Computed values

Formula & Method & Remark & Thermochemical threshold energy at 0 K [eV] \\
\hline
gas-phase dissociative ionization e⁻ + MoO(NMe2) → MoO + NMe2⁺ + 2 e⁻ & PBE0-D3(BJ)//ωB97X-D3(BJ) & not checked against measurements; a ground state's spin is unsure; the ion is taken intact, though it has a lower isomer & 12.20 \\
gas-phase dissociative ionization e⁻ + Si(NMe2)(OMe) → Si(NMe2) + OCH3⁺ (rearranged) + 2 e⁻ & PBE0-D3(BJ)//ωB97X-D3(BJ) & not checked against measurements & 11.69 \\
gas-phase dissociative ionization e⁻ + InMeCl2 → InCl2 + CH3⁺ + 2 e⁻ & B2GP-PLYP-D3(BJ)//ωB97X-D3(BJ) & not checked against measurements & 12.38 \\
electron-attachment-induced dissociation of gaseous PbBr into Pb⁻ and a neutral bromine atom & ωB97M-V//ωB97X-D3(BJ) & not checked against measurements & 2.34 \\
the gas-phase dissociative ionization e⁻ + P(SiH3)2 → P(SiH3) + SiH3⁺ + 2 e⁻ & ωB97M-V//ωB97X-D3(BJ) & not checked against measurements & 10.93 \\
the gas-phase ion-pair formation e⁻ + Rh(C5Me5)(CO)2 → Rh(CO)2⁻ + C5Me5⁺ + e⁻ & ωB97M-V//ωB97X-D3(BJ) & not checked against measurements; far from the other functionals & 8.69 \\
GaBr2⁺ formation from gas-phase GaHBr2 (e⁻ + GaHBr2 → GaBr2⁺ + H + 2e⁻) & ωB97M-V//ωB97X-D3(BJ) & not checked against measurements & 10.99 \\
the gas-phase ion-pair formation e⁻ + W(CO)(N2) → W(N2)⁻ + CO⁺ + e⁻ & B2GP-PLYP-D3(BJ)//ωB97X-D3(BJ) & not checked against measurements; a ground state's spin is unsure & 14.60 \\